Simulation summary

hydroxyl-terminated α-Al2O3(0001) at a bridging OH coverage of 15.3 nm⁻², C atom (in a molecule with no bond to the surface; bonded to 3 H and N; one of 6 alike) of intact adsorbed ZrCp(NMe2)3, θ = 0.73 nm⁻² / HSE06 ΔSCF on r2SCAN+rVV10 geometries (remark: not checked against measurements) / C 1s binding energy shift with respect to C bound to 3 H and one N in gas-phase CpZr(NMe2)3 -1.23 eV
hydroxylated wurtzite ZnO(0001) (5.6 bridging OH/nm²), C atom (in C8H21N2Sn; bonded to 3 H and N; one of 4 alike) of the adsorbed product of the step O-H* + Sn(tBu)(NMe2)3 → O-Sn(tBu)(NMe2)2* + HNMe2, θ = 0.92 nm⁻² / HSE06 ΔSCF on r2SCAN+rVV10 geometries (remark: not checked against measurements; the slab has an unscreened polarization field; the product may have lower forms) / core-level C 1s binding-energy shift (relative to C bonded to 3 H and N in gaseous Sn(tBu)(NMe2)3) -2.34 eV
bare, unpassivated (10-10) AlN, C atom (in C6H16NSi; bonded to H, 2 C and N; one of 2 alike) of reacted SiH3(NiPr2) (split into C6H16NSi (on Al and N) and H (on Al)), θ = 1.08 nm⁻² / r2SCAN ΔSCF on r2SCAN+rVV10 geometries (remark: not checked against measurements; other products may be lower) / core-level C 1s binding-energy shift (relative to C bonded to H, N and 2 C in gaseous SiH3(NiPr2)) 0.27 eV / initial-state part of the C 1s shift (relative to C bonded to H, N and 2 C in gaseous SiH3(NiPr2)) 1.52 eV / final-state (screening) part of the C 1s shift (relative to C bonded to H, N and 2 C in gaseous SiH3(NiPr2)) -1.25 eV
(-111)-oriented monoclinic HfO2 after surface hydroxylation (2.3 × 10¹⁴ terminal and 2.3 × 10¹⁴ bridging OH groups/cm²), C atom (in C12H14Hf; bonded to 3 H and C; 1.1 Å above the adsorbate-free surface's top heavy atom) of the adsorbed product of the step O-H* + O-Hf(MeCp)2(OMe)* → (O)2Hf(MeCp)2* + MeOH (earlier: Hf(MeCp)2Me(OMe) binds at O-H and loses Me as CH4), θ = 0.76 nm⁻² / r2SCAN ΔSCF on r2SCAN+rVV10 geometries (remark: not checked against measurements; the product may have lower forms) / core-level C 1s binding-energy shift (relative to C bonded to 3 H and C in gaseous Hf(MeCp)2Me(OMe)) -0.21 eV
SiO2 on 4H-SiC(1-100), C atom (bonded to 4 Si at 1.84 to 1.91 Å; 3.2 Å from the defect's centre; 1.9 Å into the 4H-SiC from the interface) at a C vacancy (charge -2; 3.7 Å into the 4H-SiC from the interface) in a stack / HSE06 ΔSCF (remark: atoms' shifts narrowly missed their lab check; one small model of the interface) / ΔE_B(C 1s) relative to the same atom in the defect-free system -1.13 eV
adsorbate-free Pt (111) facet, C atom (bonded to H, 2 C and Hf; one of 5 alike) of intact adsorbed HfCp(NMe2)3, θ = 0.94 nm⁻² / RPBE ΔSCF on r2SCAN+rVV10 geometries (remark: not checked against measurements; the hole is probably overscreened in this small cell; a charge-transfer final state, so the main line may lie higher) / core-level C 1s binding-energy shift (relative to C bonded to H, 2 C and Hf in gaseous HfCp(NMe2)3, after adding the adsorbate-free surface's work function) 0.78 eV
hydroxylated β-Ga2O3(010) surface with 5.8 terminal and 5.8 bridging OH groups per nm², C atom (in C2H6Al; bonded to 3 H and Al; C-Al 2.00 Å) of the adsorbed product of the step O-H* + AlMe3 → O-AlMe2* + CH4, θ = 0.73 nm⁻² / PBEsol ΔSCF on r2SCAN+rVV10 geometries (remark: not checked against measurements; the product may have lower forms) / C 1s XPS chemical shift vs. gas-phase Al(CH3)3 (its C bonded to 3 H and Al) -1.83 eV
hydroxyl-covered monoclinic ZrO2(-111) with a bridging OH density of 4.5 × 10¹⁴ cm⁻², C atom (in C5HF6O2; bonded to 3 F and C; one of 2 alike) of reacted hexafluoroacetylacetone (enol) (split into C5HF6O2 (on Zr) and H (on O)), θ = 0.75 nm⁻² / HSE06 ΔSCF on r2SCAN+rVV10 geometries (remark: not checked against measurements; other products may be lower) / core-level C 1s binding-energy shift relative to C bonded to 3 F and C in gaseous Hhfac, a mean over 2 such atoms -1.45 eV
bare GaAs(110), C atom (bonded to H, O and 2 C) of intact adsorbed iPrOH, coverage 0.74 per nm² / PBEsol ΔSCF on r2SCAN+rVV10 geometries (remark: not checked against measurements) / C 1s XPS binding-energy shift vs. the C with H, O and 2 C neighbors in gas-phase isopropanol -0.36 eV
Ru(0001), with a quarter layer of O in hcp hollows (2×2), C atom (bonded to H and 2 C; one of 3 alike) of intact adsorbed pyridine, coverage 0.99 per nm² / r2SCAN ΔSCF on r2SCAN+rVV10 geometries (remark: not checked against measurements) / core-level C 1s binding-energy shift (relative to C bonded to H and 2 C in gaseous pyridine, a mean over 3 such atoms, after adding the adsorbate-free surface's work function) -0.86 eV / initial-state part of the C 1s shift (relative to C bonded to H and 2 C in gaseous pyridine, a mean over 3 such atoms, after adding the adsorbate-free surface's work function) 1.38 eV / final-state (screening) part of the C 1s shift (relative to C bonded to H and 2 C in gaseous pyridine, a mean over 3 such atoms, after adding the adsorbate-free surface's work function) -2.24 eV
clean Ge(100)-p(2×2) with buckled dimers, C atom (in CH2; bonded to 2 H, and to 2 Ge of the surface) of reacted CH2 (inserted into a surface Ge-Ge bond), θ = 0.78 nm⁻² / HSE06 ΔSCF on r2SCAN+rVV10 geometries (remark: not checked against measurements; other products may be lower) / C 1s CLS relative to C coordinated to 4 H in an isolated CH4 molecule -2.50 eV
Si(100)-(2×1) with one NH2 and one H coadsorbed on each dimer in a non-alternating arrangement along the row, C atom (in C9H24HfN3; bonded to 3 H and N; one of 3 alike) of the adsorbed product of the step N-H* + Hf(NEtMe)4 → N-Hf(NEtMe)3* + HNEtMe, θ = 0.85 nm⁻² / PBEsol ΔSCF on r2SCAN+rVV10 geometries (remark: not checked against measurements; the product may have lower forms) / C 1s core-level shift (CLS) vs. C bonded to 3 H and N in gas-phase TEMAH, averaged over 4 such atoms -1.15 eV
α-cristobalite SiO2(101) surface with 4.9 single silanol groups per nm², C atom (in C4H12NSi; bonded to N and 3 C) of the adsorbed product of the step O-H* + SiH2(NHtBu)2 → O-SiH2(NHtBu)* + tBuNH2, θ = 0.61 nm⁻² / r2SCAN ΔSCF on r2SCAN+rVV10 geometries (remark: not checked against measurements; the product may have lower forms) / core-level C 1s binding-energy shift (relative to C bonded to N and 3 C in gaseous SiH2(NHtBu)2) 0.26 eV
symmetrically dimerized bare diamond(100)(2×1) surface, C atom (bonded to 3 H and C; C-C 1.51 Å) of intact adsorbed acetylacetone (enol), θ = 0.99 nm⁻² / PBEsol ΔSCF on r2SCAN+rVV10 geometries (remark: not checked against measurements; at best metastable, as a reacted form is lower) / ΔBE(C 1s) vs. C bonded to 3 H and C in Hacac(g) (heavy neighbor at 1.50 Å) -1.17 eV
bare bixbyite In2O3(111), C atom (in C5H7O2; bonded to O and 2 C; one of 2 alike) of reacted acetylacetone (enol) (split into C5H7O2 (on In) and H (on O)), coverage 0.56 per nm² / HSE06 ΔSCF on r2SCAN+rVV10 geometries (remark: not checked against measurements; other products may be lower; less sure, as electrons probably drifted into a level that the hole pulls down) / core-level C 1s binding-energy shift relative to C bonded to O and 2 C in gaseous Hacac, C-O 1.25 Å, C-C 1.43 to 1.50 Å -0.57 eV
bare Ir(111), C atom (in CO; bonded to O, and to Ir of the surface) of the adsorbed product of the step Ni(CO)4 → Ni(CO)3* + CO*, coverage 0.98 per nm² / PBEsol ΔSCF on r2SCAN+rVV10 geometries (remark: not checked against measurements; the product may have lower forms) / C 1s CLS with the bare substrate's work function added, vs. gaseous Ni(CO)4 (C site bonded to O and Ni) -2.24 eV
adsorbate-free Cu (111) facet, C atom (in C6H6N; bonded to H and 2 C, and to Cu of the surface) of the adsorbed product of the step aniline → NHPh* + H* (aniline dissociates at a bond to H), θ = 1.14 nm⁻² / RPBE ΔSCF on r2SCAN+rVV10 geometries (remark: not checked against measurements; the product may have lower forms) / core-level C 1s binding-energy shift (relative to C bonded to H and 2 C in gaseous aniline, C-C 1.39 to 1.40 Å, after adding the adsorbate-free surface's work function) -0.91 eV
distorted cubic TaN(100) without adsorbates, C atom (bonded to 2 F and C, and to Ta of the surface; C-F 1.37 to 1.47 Å, C-C 1.51 Å, C-surface Ta 2.28 Å) of intact adsorbed hexafluorobutadiene, θ = 0.65 nm⁻² / PBEsol ΔSCF on r2SCAN+rVV10 geometries (remark: not checked against measurements; the thin slab distorts; the surface is metastable, as it has a lower form; the slab is probably too thin, so it may be 0.4 eV off; at best metastable, as a reacted form is lower) / work-function-corrected C 1s BE shift (adsorbate-free surface Φ added) relative to C bonded to 2 F and C in gas-phase C4F6 -4.27 eV
pristine anatase TiO2(101), C atom (bonded to H, O and 2 C) of intact adsorbed iPrOH, θ = 0.86 nm⁻² / PBEsol ΔSCF on r2SCAN+rVV10 geometries (remark: not checked against measurements) / C 1s XPS binding-energy shift vs. the C with H, O and 2 C neighbors in gas-phase isopropanol -0.24 eV
adsorbate-free Rh (111) facet, C atom (bonded to H, 2 C and Ru; C-C 1.49 to 1.50 Å, C-Ru 2.16 Å) of intact adsorbed RuCp2, θ = 1.01 nm⁻² / RPBE ΔSCF on r2SCAN+rVV10 geometries (remark: not checked against measurements; partly dissociated, with a bond stretched by over 18%; at best metastable, as a reacted form is lower) / C 1s core-level shift relative to C bonded to H, 2 C and Ru in gas-phase RuCp2 (adsorbate-free surface's work function added) -1.34 eV
p(2×2) asymmetric-dimer phase of clean Si0.5Ge0.5(100), C atom (in C9H17HfN2; bonded to H, 2 C and Hf; one of 5 alike) of reacted HfCp(NMe2)3 (split into C9H17HfN2 (on Ge) and C2H6N (on Si)), θ = 0.82 nm⁻² / r2SCAN ΔSCF on r2SCAN+rVV10 geometries (remark: not checked against measurements; one random arrangement of the alloy; other products may be lower) / carbon 1s core-electron binding energy shift (ΔCEBE) relative to C bonded to H, 2 C and Hf in tris(dimethylamino)cyclopentadienyl hafnium vapor -0.12 eV / initial-state part of the C 1s shift (relative to C bonded to H, 2 C and Hf in gaseous HfCp(NMe2)3) 1.38 eV / ΔE_FS, final-state contribution to the C 1s BE shift relative to C bonded to H, 2 C and Hf in gaseous CpHf(NMe2)3 -1.50 eV
gaseous pyrrolidine, C atom (bonded to 2 H, N and C; one of 2 alike), isolated molecular species / all-electron r2SCAN ΔSCF on r2SCAN+rVV10 geometries / C 1s CLS relative to C coordinated to 4 H in an isolated CH4 molecule 0.30 eV
adsorbate-free W (110) facet, C atom (bonded to 3 C, and to W of the surface) of intact adsorbed Ru(EtCp)2, θ = 0.88 nm⁻² / r2SCAN ΔSCF on r2SCAN+rVV10 geometries (remark: not checked against measurements; partly dissociated, with a bond stretched by over 18%) / core-level C 1s binding-energy shift (relative to C bonded to 3 C and Ru in gaseous Ru(EtCp)2, after adding the adsorbate-free surface's work function) -1.25 eV / initial-state part of the C 1s shift (relative to C bonded to 3 C and Ru in gaseous Ru(EtCp)2, after adding the adsorbate-free surface's work function) 1.25 eV / final-state (screening) part of the C 1s shift (relative to C bonded to 3 C and Ru in gaseous Ru(EtCp)2, after adding the adsorbate-free surface's work function) -2.50 eV
adsorbate-free Pd (111) facet, C atom (bonded to 3 H and C; one of 2 alike) of intact adsorbed iPrOH, θ = 0.95 nm⁻² / RPBE ΔSCF on r2SCAN+rVV10 geometries (remark: not checked against measurements) / core-level C 1s binding-energy shift (relative to C bonded to 3 H and C in gaseous iPrOH, a mean over 2 such atoms, after adding the adsorbate-free surface's work function) -1.23 eV